Calculated properties

GGA-PBEsol run on Mn at the fcc Cu Σ9 (114)[1-10] symmetric tilt GB, solute coverage of one atom per 1.08 nm² (remark: only its sign in r2SCAN was checked against measurements) finished: Rice-Wang embrittlement energy per solute atom, signed negative for embrittlers and positive for cohesion enhancers, solute not redistributed after cleavage = 0.16 eV
RPBE run on N at the bcc Mo Σ11 (113)[1-10] symmetric tilt boundary, solute coverage of one atom per 0.99 nm² (remark: only its sign in r2SCAN was checked against measurements) finished: Rice-Wang embrittlement energy per solute atom, signed negative for embrittlers and positive for cohesion enhancers, solute not redistributed after cleavage = 0.18 eV
r²SCAN run on interstitial O at the Σ5 (210)[001] STGB in L1_2-ordered Al₃Sc, solute coverage of one atom per 1.12 nm² (remark: not checked against measurements) finished: Rice-Wang embrittlement energy per solute atom, signed negative for embrittlers and positive for cohesion enhancers, solute not redistributed after cleavage = 0.27 eV, change in work of separation per area, solute retained at the site exposed by cleavage = 0.04 J m⁻², free-surface segregation energy from an interstitial site in bulk Al₃Sc (negative if bound), solute left where the cleavage finds it = -0.45 eV
RPBE run on Ni impurity at the (11-21) symmetric tilt boundary with [1-100] tilt axis in hexagonal close-packed Ru, solute coverage of one atom per 0.84 nm² (remark: only its sign in r2SCAN was checked against measurements) finished: Rice-Wang change in cleavage work per impurity atom (negative when embrittling), impurity at its minimum-energy site on either cleaved surface = -0.48 eV
GGA-PBEsol run on RuAl (CsCl prototype), Σ5 (310)[001] symmetric tilt GB, Cl on Ru site, solute coverage of one atom per 0.84 nm² (remark: not checked against measurements) finished: Rice-Wang change in cleavage work per impurity atom (negative when embrittling), impurity at its minimum-energy site on either cleaved surface = -3.21 eV